DFT results

crystal	symmetry	functional	V/N [Å^3/atom]
rhombohedral Zr3Ge3N8	R3, no. 146	PBE	13.2